{"formula": "ordered Sn0.5Ge0.5O", "sg": "P4mm", "xc": "LDA", "remark": "doubtful: it includes the strain energy of another functional's geometry", "formation energy referenced to the P4/nmm phases of SnO and GeO [meV atom⁻¹]": 13.45}